Computed values

amorphous oxide of Ga and Zn in the atomic ratio 1:1, O atom (bonded to 2 Ga and 1 Zn; 2.86 Å from the defect) at an O vacancy holding two H (charge +2; as one H on metal and a hydroxyl; the missing O was bonded to 2 Ga and 1 Zn; nearest metals Ga at 1.9 Å, Ga at 1.9 Å, Ga at 3.5 Å, Zn at 3.8 Å and Ga at 3.8 Å) by HSE06 on r²SCAN geometries (remark: such values missed their lab check; a learned potential made the glass; includes a lasting rearrangement of the glass) -> quadrupole coupling C_Q of ¹⁷O 5.91 MHz
non-crystalline In–Ga–Zn oxide with [In]:[Ga]:[Zn] = 2:1:1, O atom (bonded to 3 Ga; 3.37 Å from the defect) at an O vacancy with one H 2.9 Å away (charge -1; as H on metal; the missing O was bonded to 2 In, 1 Ga and 1 Zn; the metals nearest to the vacant site are Ga at 1.6 Å, In at 1.9 Å, Zn at 2.3 Å, In at 2.3 Å and Zn at 3.0 Å) by LAK on r²SCAN geometries (remark: such values missed their lab check; a learned potential made the glass; it may ionize in a larger cell; metals trap two of the electrons, and in HSE06 such forms are almost never as stable as charge +1) -> quadrupole coupling C_Q of ¹⁷O 4.00 MHz
amorphous In-Ga-Zn oxide (In:Ga:Zn = 4:1:1), O atom (bonded to 4 In; 2.75 Å from the defect) at an O vacancy holding two H (charge +2; as one H on metal and a hydroxyl; the missing O was bonded to 3 In and 1 Zn; nearest metals In at 2.1 Å, In at 2.3 Å, Zn at 2.3 Å, In at 2.6 Å and Ga at 3.3 Å) by r²SCAN (remark: such values missed their lab check; a learned potential made the glass) -> quadrupole coupling C_Q of ¹⁷O 2.43 MHz, field-gradient asymmetry η 0.71
non-crystalline In–Ga–Zn oxide with [In]:[Ga]:[Zn] = 5:1:6, O atom (bonded to 2 In and 2 Zn; 2.85 Å from the defect) at interstitial H (charge +1; as a hydroxyl; nearest metals Zn at 2.4 Å, Zn at 2.4 Å, In at 2.6 Å, Ga at 2.7 Å and In at 2.9 Å) by HSE06 on r²SCAN geometries (remark: such values missed their lab check; a learned potential made the glass) -> quadrupole coupling C_Q of ¹⁷O 2.41 MHz
non-crystalline In–Ga–Zn oxide with [In]:[Ga]:[Zn] = 2:3:1, O atom (bonded to 3 Ga; to 1 In and 3 Ga without the defect; 2.73 Å from the defect) at an O vacancy holding two H (charge +2; as one H on metal and a hydroxyl; the missing O was bonded to 1 In and 2 Ga; nearest metals Ga at 1.8 Å, In at 2.2 Å, Ga at 2.5 Å, Ga at 3.4 Å and Ga at 3.8 Å) by HSE06 on r²SCAN geometries (remark: such values missed their lab check; a learned potential made the glass) -> quadrupole coupling C_Q of ¹⁷O -3.49 MHz
non-crystalline In2O3, O atom (bonded to 4 In; 2.88 Å from the defect) at an O vacancy (charge 0; the missing O was bonded to 4 In; nearest metals In at 1.7 Å, In at 2.2 Å, In at 2.3 Å, In at 2.6 Å and In at 3.8 Å) by LAK on r²SCAN geometries (remark: such values missed their lab check; a learned potential made the glass; it may ionize in a larger cell; includes a lasting rearrangement of the glass) -> quadrupole coupling C_Q of ¹⁷O 1.90 MHz
amorphous oxide of In and Ga in the atomic ratio 1:5, O atom (bonded to 2 In and 2 Ga; 2.69 Å from the defect) at an O vacancy holding two H (charge +2; as one H on metal and a hydroxyl; the missing O was bonded to 3 Ga; nearest metals Ga at 1.9 Å, Ga at 2.2 Å, Ga at 2.3 Å, In at 3.5 Å and Ga at 3.7 Å) by LAK on r²SCAN geometries (remark: such values missed their lab check; a learned potential made the glass) -> quadrupole coupling C_Q of ¹⁷O -1.87 MHz
amorphous oxide of In and Ga in the atomic ratio 1:1, O atom (bonded to 2 In and 1 Ga; 2.85 Å from the defect) at interstitial H (charge -1; as a hydroxyl; nearest metals Ga at 2.3 Å, Ga at 2.5 Å, In at 2.6 Å, Ga at 2.6 Å and In at 2.9 Å) by r²SCAN (remark: such values missed their lab check; a learned potential made the glass; metals trap two of the electrons, and in HSE06 such forms are almost never as stable as charge +1; includes a lasting rearrangement of the glass) -> quadrupole coupling C_Q of ¹⁷O 4.85 MHz, field-gradient asymmetry η 0.59